Computed values

Calculations on the Hf_Y–Ge_Y pair in cubic Y₂O₃ [Ia-3, #206] (charge 0, on the Y site with 6 O at 2.28 Å and the Y site with 6 O at 2.25 to 2.33 Å, atom: O with 1 Hf at 2.09 Å and 2 Y at 2.20 to 2.21 Å, 2.1 Å from the defect) with HSE06 ΔSCF on r2SCAN geometries (remark: such values missed their lab check) yield a core-level O 1s binding-energy shift (relative to the perfect crystal) of -0.36 eV.